First-principles data

ZrAuIn (F-43m), temperature: 300 / Boltzmann equation in r2SCAN / mean lattice thermal conductivity in r2SCAN at 300 K: 12.73 W/(m K) / lattice thermal conductivity in its worst direction at 300 K by the Boltzmann equation in r2SCAN: 12.73 W/(m K) / ratio of the best direction's lattice thermal conductivity to the worst's at 300 K by the Boltzmann equation in r2SCAN: 1.00 / mean width of the phonons, as a share of their frequency, at 300 K by the Boltzmann equation in r2SCAN: 0.50 % / share of the lattice thermal conductivity that is tunnelling between modes at 300 K by the Boltzmann equation in r2SCAN: 0.00 %
LuCuO2 (#166), temperature: 300 / Boltzmann equation in r2SCAN / mean lattice thermal conductivity in r2SCAN at 300 K: 20.3 W/(m K) / lattice thermal conductivity in its worst direction at 300 K by the Boltzmann equation in r2SCAN: 19.47 W/(m K) / ratio of the best direction's lattice thermal conductivity to the worst's at 300 K by the Boltzmann equation in r2SCAN: 1.13 / mean width of the phonons, as a share of their frequency, at 300 K by the Boltzmann equation in r2SCAN: 1.52 % / share of the lattice thermal conductivity that is tunnelling between modes at 300 K by the Boltzmann equation in r2SCAN: 0.46 %
Ba3TeO6 (P21/c), temperature: 300 / Boltzmann equation in r2SCAN / mean lattice thermal conductivity in r2SCAN at 300 K: 0.66 W/(m K) / lattice thermal conductivity in its worst direction at 300 K by the Boltzmann equation in r2SCAN: 0.57 W/(m K) / ratio of the best direction's lattice thermal conductivity to the worst's at 300 K by the Boltzmann equation in r2SCAN: 1.32 / mean width of the phonons, as a share of their frequency, at 300 K by the Boltzmann equation in r2SCAN: 7.32 % / share of the lattice thermal conductivity that is tunnelling between modes at 300 K by the Boltzmann equation in r2SCAN: 61.21 %
FeRuP8 (C2), temperature: 300 / Boltzmann equation in r2SCAN / mean lattice thermal conductivity in r2SCAN at 300 K: 38.2 W/(m K) / lattice thermal conductivity in its worst direction at 300 K by the Boltzmann equation in r2SCAN: 34.56 W/(m K) / ratio of the best direction's lattice thermal conductivity to the worst's at 300 K by the Boltzmann equation in r2SCAN: 1.24 / mean width of the phonons, as a share of their frequency, at 300 K by the Boltzmann equation in r2SCAN: 0.23 % / share of the lattice thermal conductivity that is tunnelling between modes at 300 K by the Boltzmann equation in r2SCAN: 0.18 %
Ca2LaTaO6 (#2), temperature: 300 / Boltzmann equation in r2SCAN / mean lattice thermal conductivity in r2SCAN at 300 K: 2.41 W/(m K) / lattice thermal conductivity in its worst direction at 300 K by the Boltzmann equation in r2SCAN: 2.21 W/(m K) / ratio of the best direction's lattice thermal conductivity to the worst's at 300 K by the Boltzmann equation in r2SCAN: 1.16 / mean width of the phonons, as a share of their frequency, in r2SCAN at 300 K: 4.2 % / share of the lattice thermal conductivity that is tunnelling between modes at 300 K by the Boltzmann equation in r2SCAN: 23.49 %
VCr3Si (#160), temperature: 300 / Boltzmann equation in r2SCAN (remark: without scattering by spins) / mean lattice thermal conductivity in r2SCAN at 300 K: 59.4 W/(m K) / lattice thermal conductivity in its worst direction at 300 K by the Boltzmann equation in r2SCAN: 56.20 W/(m K) / ratio of the best direction's lattice thermal conductivity to the worst's at 300 K by the Boltzmann equation in r2SCAN: 1.09
CuAl5S8 thiospinel, temperature: 300 / Boltzmann equation in r2SCAN / mean lattice thermal conductivity in r2SCAN at 300 K: 7.9 W/(m K) / lattice thermal conductivity in its worst direction at 300 K by the Boltzmann equation in r2SCAN: 7.90 W/(m K) / ratio of the best direction's lattice thermal conductivity to the worst's at 300 K by the Boltzmann equation in r2SCAN: 1.00 / mean width of the phonons, as a share of their frequency, at 300 K by the Boltzmann equation in r2SCAN: 1.60 % / share of the lattice thermal conductivity that is tunnelling between modes at 300 K by the Boltzmann equation in r2SCAN: 5.49 %
ZnFeS2 (P-4m2), temperature: 300 / Boltzmann equation in r2SCAN (remark: without scattering by spins) / mean lattice thermal conductivity in r2SCAN at 300 K: 28.1 W/(m K) / lattice thermal conductivity in its worst direction at 300 K by the Boltzmann equation in r2SCAN: 27.62 W/(m K) / ratio of the best direction's lattice thermal conductivity to the worst's at 300 K by the Boltzmann equation in r2SCAN: 1.06